[DFT (PBEsol)] monoclinic Ru2O5 (C2/c, no. 15), P on the O site (site 2 of 3), on 1 of 20 sublattice sites: DOS within ~0.4 eV of E_F = 0.636 states/eV per atom
[r2SCAN meta-GGA] monoclinic FePt2Ni6 (C2/m, no. 12), (001)-oriented surface, film 21.6 angstroms in thickness: average nearest-neighbor distance ⟨d_NN⟩ = 2.459 Å, slab thickness d between the centres of the outermost atoms = 20.69 Å, shortest interatomic distance = 2.428 Å